First-principles data

At the transition-state theory on rev-vdW-DF2//r²SCAN+rVV10 level, the reaction [C6H6N]* + HfCp2Me2 → Me* + [C6H6N]Hf(C5H5)2Me (HfCp2Me2 = bis(cyclopentadienyl)dimethylhafnium) at a full inhibitor layer of aniline (bound by aniline + OH* → C6H6N* + H2O; 4.2 per nm²) on amorphous HfO2 with 6.7 OH per nm² (1.19 nm² cell, gas at 10 Pa) (remark: not checked against measurements; one patch of a glass that a learned potential made; with estimated vibrations) shows a log10 of the net rate per site in s⁻¹, ignoring competing reactions (150 °C) of -26.5, a log10 of the net rate per site in s⁻¹, ignoring competing reactions (250 °C) of -21.9 and a log10 of the net rate per site in s⁻¹, ignoring competing reactions (350 °C) of -18.8.

According to transition-state theory on r²SCAN+rVV10, the reaction O-H* + Si2Cl6 → O-Si(SiCl3)Cl2* + HCl on methyl-terminated amorphous SiO2 with residual OH (2.8 Si-CH3 and 1.4 OH per nm²), a model of SiOCH (supercell area 1.45 nm², p_gas = 10 Pa) (remark: this method missed its lab check on sticking probabilities; one patch of a glass that a learned potential made; the slab may have a lower form) has a log10 of the net rate per site in s⁻¹, ignoring competing reactions (150 °C) of -5.7, a log10 of the net rate per site in s⁻¹, ignoring competing reactions (250 °C) of -5.0, a log10 of the net rate per site in s⁻¹, ignoring competing reactions (350 °C) of -4.5 and a log10 of the net rate per site in s⁻¹, ignoring competing reactions (450 °C) of -4.1.

At the transition-state theory on rev-vdW-DF2//r²SCAN+rVV10 level, the reaction O-H* + Ru(chd)(CO)3 → O-Ru(CO)3(chd·H)* (Ru(chd)(CO)3 = tricarbonyl(1,3-cyclohexadiene)ruthenium) on TiN(111), with a full layer of O in the places of the next N, and H on one O in three (0.93 nm² cell, gas at 10 Pa) (remark: this method missed its lab check on sticking probabilities; with estimated vibrations) shows a log10 of the net rate per site in s⁻¹, ignoring competing reactions (150 °C) of -17.5, a log10 of the net rate per site in s⁻¹, ignoring competing reactions (250 °C) of -14.1, a log10 of the net rate per site in s⁻¹, ignoring competing reactions (350 °C) of -11.8 and a log10 of the net rate per site in s⁻¹, ignoring competing reactions (450 °C) of -10.5.

At the transition-state theory on r²SCAN+rVV10 level, the reaction Mo(NtBu)2(NMe2)2 → Mo(NtBu)(NMe2)2* + NtBu* (Mo(NtBu)2(NMe2)2 = bis(tert-butylimido)bis(dimethylamido)molybdenum) at a full inhibitor layer of pyridine (bound by pyridine → C5H4N* + ½ H2; 4.6 per nm²) on clean molybdenum (110) surface (supercell area 1.54 nm², p_gas = 10 Pa) (remark: not checked against measurements; from a constrained structure, not a true saddle; the final products' energy is unknown; the inhibitors move aside, over an unknown barrier; with estimated vibrations) shows a log10 of the net rate per site in s⁻¹, ignoring competing reactions (150 °C) of -103.6, a log10 of the net rate per site in s⁻¹, ignoring competing reactions (250 °C) of -85.0 and a log10 of the net rate per site in s⁻¹, ignoring competing reactions (350 °C) of -72.4.

According to transition-state theory on rev-vdW-DF2//r²SCAN+rVV10, the reaction Ru(tmm)(CO)3 → Ru(tmm)(CO)2* + CO (Ru(tmm)(CO)3 = tricarbonyl(trimethylenemethane)ruthenium) at a full inhibitor layer of butylphosphonic acid (bound by BuPO3H2 + H* → PC4H10O3* + H2; 5.1 per nm²), less one molecule per cell, on H/Si(100)-(2×1) at one H per dimer atom (supercell area 1.18 nm², p_gas = 10 Pa) (remark: not checked against measurements; from a constrained structure, not a true saddle; the final products' energy is unknown; with estimated vibrations) has a log10 of the net rate per site in s⁻¹, ignoring competing reactions (150 °C) of -68.5, a log10 of the net rate per site in s⁻¹, ignoring competing reactions (250 °C) of -55.2 and a log10 of the net rate per site in s⁻¹, ignoring competing reactions (350 °C) of -46.2.

At the transition-state theory on rev-vdW-DF2//r²SCAN+rVV10 level, the reaction Hf(NMe2)4 → Hf(NMe2)3* + NMe2* (Hf(NMe2)4 = tetrakis(dimethylamido)hafnium) at a full inhibitor layer of hexanethiol (bound by HexSH → C6H13S* + ½ H2; 6.1 per nm²), less one molecule per cell, on clean tungsten (110) surface (supercell area 1.48 nm², p_gas = 10 Pa) (remark: not checked against measurements; from a constrained structure, not a true saddle; the final products' energy is unknown; the reference layer relaxed to a lower form; with estimated vibrations) shows a log10 of the net rate per site in s⁻¹, ignoring competing reactions (150 °C) of -87.1, a log10 of the net rate per site in s⁻¹, ignoring competing reactions (250 °C) of -71.8 and a log10 of the net rate per site in s⁻¹, ignoring competing reactions (350 °C) of -61.4.

According to transition-state theory on optB88-vdW//r²SCAN+rVV10, the reaction O-H* + Mo(C6H6)2 → O-Mo(C6H6)(C6H6·H)* on OH- and NH-terminated β-Si3N4(0001) (6.0 OH/nm², 6.0 NH/nm²) (supercell area 1.50 nm², p_gas = 10 Pa) (remark: r2SCAN+rVV10 missed its lab check on sticking probabilities; a lower path may exist; a structure isn't fully relaxed; the product can fall back, so it assumes a further step that takes 1 s; the slab has a lower form) has a log10 of the net rate per site in s⁻¹, ignoring competing reactions (150 °C) of -9.8, a log10 of the net rate per site in s⁻¹, ignoring competing reactions (250 °C) of -10.6, a log10 of the net rate per site in s⁻¹, ignoring competing reactions (350 °C) of -11.1 and a log10 of the net rate per site in s⁻¹, ignoring competing reactions (450 °C) of -11.4.

At the transition-state theory on rev-vdW-DF2//r²SCAN+rVV10 level, the reaction O-H* + MoO2Br2 → O-MoOBr2(OH)* on amorphous Al2O3 with 7.2×10¹⁴ OH/cm² (supercell area 1.11 nm², p_gas = 10 Pa) (remark: this method missed its lab check on sticking probabilities; includes a surface proton's move; one patch of a glass that a learned potential made; the product can fall back, so it assumes a further step that takes 1 s; the slab has a lower form; with estimated vibrations) shows a log10 of the net rate per site in s⁻¹, ignoring competing reactions (150 °C) of -6.3, a log10 of the net rate per site in s⁻¹, ignoring competing reactions (250 °C) of -6.9, a log10 of the net rate per site in s⁻¹, ignoring competing reactions (350 °C) of -8.1 and a log10 of the net rate per site in s⁻¹, ignoring competing reactions (450 °C) of -8.9.

According to transition-state theory on r²SCAN+rVV10, the reaction HfCp(NMe2)3 → Hf(C5H5)(NMe2)2* + NMe2* (HfCp(NMe2)3 = (cyclopentadienyl)tris(dimethylamido)hafnium) at a full inhibitor layer of CF3COOH (bound by CF3COOH → C2O2F3* + ½ H2; 6.3 per nm²), less one molecule per cell, on clean ruthenium (0001) surface (supercell area 1.57 nm², p_gas = 10 Pa) (remark: not checked against measurements; an unconfirmed saddle; the adsorbed precursor is ionized, so this holds only at about one per cell; the inhibitors move aside, over an unknown barrier; the product can fall back, so it assumes a further step that takes 1 s; with estimated vibrations) has a log10 of the net rate per site in s⁻¹, ignoring competing reactions (150 °C) of -27.3, a log10 of the net rate per site in s⁻¹, ignoring competing reactions (250 °C) of -26.0 and a log10 of the net rate per site in s⁻¹, ignoring competing reactions (350 °C) of -25.1.

According to transition-state theory on optB88-vdW//r²SCAN+rVV10, the reaction [C5H7N2]* + Ru(tmm)(CO)3 → [C5H7N2]Ru(tmm)(CO)2* + CO (Ru(tmm)(CO)3 = tricarbonyl(trimethylenemethane)ruthenium) at a full inhibitor layer of 1,3-dimethylimidazol-2-ylidene (bound by IMe → C5H7N2* + ½ H2; 3.4 per nm²), less one molecule per cell, on clean copper (111) surface (supercell area 1.48 nm², p_gas = 10 Pa) (remark: not checked against measurements; from a constrained structure, not a true saddle; the final products' energy is unknown; with estimated vibrations) has a log10 of the net rate per site in s⁻¹, ignoring competing reactions (150 °C) of -32.2, a log10 of the net rate per site in s⁻¹, ignoring competing reactions (250 °C) of -26.2 and a log10 of the net rate per site in s⁻¹, ignoring competing reactions (350 °C) of -22.1.

According to transition-state theory on optB88-vdW//r²SCAN+rVV10, the reaction [C4H8O]H* + HfCl4 → [C4H8O]HfCl3* + HCl at a full inhibitor layer of butanal (bound by butanal + H* → C4H9O*; 3.0 per nm²), less one molecule per cell, on hydroxylated m-ZrO2(-111) with 4.5 bridging OH/nm² (supercell area 1.33 nm², p_gas = 10 Pa) (remark: not checked against measurements; an unconfirmed saddle; with estimated vibrations) has a log10 of the net rate per site in s⁻¹, ignoring competing reactions (150 °C) of -13.0, a log10 of the net rate per site in s⁻¹, ignoring competing reactions (250 °C) of -8.1 and a log10 of the net rate per site in s⁻¹, ignoring competing reactions (350 °C) of -4.6.

At the transition-state theory on optB88-vdW//r²SCAN+rVV10 level, the reaction [C5H7O2]* + Ru(tmm)(CO)3 → [C5H7O2]Ru(tmm)(CO)2* + CO (Ru(tmm)(CO)3 = tricarbonyl(trimethylenemethane)ruthenium) at a full inhibitor layer of acetylacetone (enol) (bound by Hacac + OH* → C5H7O2* + H2O; 2.8 per nm²) on Cu2O(100) with a bridging OH density of 5.6 nm⁻², as a model of the native oxide on Cu (supercell area 1.43 nm², p_gas = 10 Pa) (remark: not checked against measurements; an unconfirmed saddle; the separated products may be too high; with estimated vibrations) shows a log10 of the net rate per site in s⁻¹, ignoring competing reactions (150 °C) of -20.9, a log10 of the net rate per site in s⁻¹, ignoring competing reactions (250 °C) of -17.2 and a log10 of the net rate per site in s⁻¹, ignoring competing reactions (350 °C) of -14.6.